Si: silicon with 1 In and 2 Si added, in charge state +2, structure 913acc; r²SCAN; energy relative to the initial configuration -0.02 eV